Calculated properties

Task: estimate the r2SCAN result for CaIrZn (space group #12).
Answer: ρλ product along the least favorable axis 70.1 ×10⁻¹⁶ Ω m²

Task: estimate the r2SCAN+rVV10 result for C15H10BrClO3 (space group P-1).
Answer: energy offset between the first and second valence bands 0.05 eV

Task: estimate the r2SCAN result for Hf3TaMn3Fe5 (space group #156).
Answer: DOS at EF with SOC 0.51 per eV per atom and E_coh with spin-orbit coupling 5.01 eV per atom

Task: estimate the r2SCAN result for Ba2Pd6SnSi (space group C2/m).
Answer: average Bader volume of Ba 26.8 Å3, average Bader volume of Pd 22.5 Å3, average Bader volume of Sn 23.5 Å3 and average Bader volume of Si 13.5 Å3